| Compound | Space group | Theory | Remark | Enthalpy of formation [eV/atom] |
|---|---|---|---|---|
| Al7PAs6 | R3m | r2SCAN+rVV10 | doubtful: it includes the strain energy of another functional's geometry | -0.62 |
| Lu2NO | Fd-3m | SevenNet-l3i5 (machine-learned potential) | - | -2.46 |